## In2SnS [I-42d, No. 122], under uniaxial strain of +1.5% in the [110] direction
r2SCAN meta-GGA results
average transverse strain: -0.430 %